Simulation summary

BaAgCu2F8 (space group I-4) | r²SCAN | magnetization 0.072 T | spin polarization at the Fermi level 100 %
CdUBr6 (space group #12) | r2SCAN+rVV10 | magnetization 0.086 T
MnCoNi2 (space group I4/mmm) | r²SCAN | magnetization 1.75 T | spin polarization at the Fermi level -52 %
La3PtCu (space group #12) | r²SCAN | magnetization 0.051 T | spin polarization at the Fermi level -5 %